ωB97M-V/SMD//B3LYP-D4 predicts that the aqueous Si(GeH3)(OH)2-GeH3 + HCl reaction (Si–Ge cleavage, SiGe cluster model) (direct mechanism with no adduct intermediate, 3 additional explicit waters, preformed etchant complex at 1 mol/L) (remark: this method missed its lab check; ωB97M-V's barriers for Ge and SiGe are far above those from measured etch rates) has a ΔG‡ at 25 °C (maximum rise in G from the reactants or any prior minimum) of 94.9 kJ mol⁻¹ and a common logarithm of the transition-state theory (TST) rate per bond per second with 1 molar pre-associated etchant at 25 °C of -3.8. rev-vdW-DF2 gives one nickel atom incorporated on the silicon sublattice of ScSi at 5.4 Å below the scandium-terminated (010) face (axes c < a < b) (remark: run without spin, though it may be magnetic) a perpendicular height of nickel measured from the outermost atoms of the clean surface of -5.46 Å, a distance of Ni from the ideal lattice position of 0.07 Å, a distance from the nickel atom to its nearest silicon neighbor of 2.34 Å, a distance from the nickel atom to its nearest scandium neighbor of 2.71 Å, an atoms-in-molecules (AIM) charge of nickel of -1.51 e and a largest atomic displacement in the host lattice of 0.10 Å.